First-principles data

LAK predicts that Al3B5N8 in Pmm2, no. 25 (remark: doubtful: it includes the strain energy of another functional's geometry) has a formation energy of -1.0 eV per atom.
PET-MAD-S 1.6 (machine-learned potential) gives PtCu3Al6 in Pm, no. 6 a lowest optical phonon at the zone centre (negative if imaginary) of 105.7 cm⁻¹.
EAM (force field) gives Ta2MoCo9 in R3m, no. 160 a volume of 12 Å³ per atom.
SCAN gives SbAgSn2Al2 in P-6m2 a computed band gap of 0.0 eV.
rev-vdW-DF2 predicts that PbGeS2 in Pmc21, no. 26 (-1% uniaxial strain along [100]) has a lattice constant a of 3.884 Å, a lattice constant b of 4.307 Å, a lattice constant c of 11.13 Å, a density of 6.134 g/cm³, a mean distance to the nearest neighbour of 2.506 Å and a shortest distance from S to its first shell of neighbours of 2.362 Å.
PBE+U predicts that EuSrNb4O12 in Amm2, no. 38 has a lattice constant a of 7.960 Å, a lattice constant b of 7.903 Å and a lattice constant c of 8.220 Å.
LDA gives Ca2ScTaO6 in P4/mmm, no. 123 a volume of 12 Å³ per atom.
PBEsol predicts that PtNiSi3 in P3m1, no. 156 has a resistivity times mean free path, ρλ (along c) of 9.805 10⁻¹⁶ Ω m².